Compound & System & Functional & Remark & Result \\
\hline
Al(acac)Cl adsorbed on Al/Rh-terminated RhAl(110) & acac: acetylacetonate & rev-vdW-DF2 & - & longest carbon-oxygen bond length in the adsorbate 1.45 Å; adsorbate Al–Cl bond length 2.12 Å \\
MoCp(CO)2(NO) adsorbed on Mo(110) precovered with 1.7 (Cp) per nm² & simulation cell of 1.75 nm² in the surface plane & rev-vdW-DF2 & an adsorbed state may be short-lived; it may split as it lands & longest carbon-oxygen bond length in the adsorbate 1.36 Å; adsorbate Mo–N bond length 2.01 Å; adsorbate N–O bond length 1.49 Å \\
Mo(CO)₄ surface species on an MoSi₂(112) slab (tetragonal, Si-terminated) & - & rev-vdW-DF2 & some starts fell apart, so it may be short-lived & longest carbon-oxygen bond length in the adsorbate 1.39 Å \\
Ru(CH3C(O)CHC(CH2)O)(acac)2 adsorbed on Ru(10-11) & acac: acetylacetonate & rev-vdW-DF2 & close to its periodic image, so may depend on the cell's size & longest carbon-oxygen bond length in the adsorbate 1.41 Å; adsorbate C–H bond length 1.15 Å \\
SiIOC(CH₃)(CHC(CH₃)(O)) on CoSi₂(111) terminated by silicon & - & rev-vdW-DF2 & - & longest carbon-oxygen bond length in the adsorbate 1.45 Å; adsorbate O–Si bond length 1.66 Å; adsorbate Si–I bond length 2.48 Å \\